First-principles data

We ran r2SCAN meta-GGA on B<sub>6</sub>NSb<sub>5</sub> (space group Pmm2) and found that its formation energy per atom is 0.46 eV atom⁻¹.

When GeSi<sub>2</sub>C<sub>2</sub>Sn (space group I-4m2) is calculated with rVV10 (remark: doubtful: it includes the strain energy of another functional's geometry), the formation energy per atom is 0.50 eV atom⁻¹.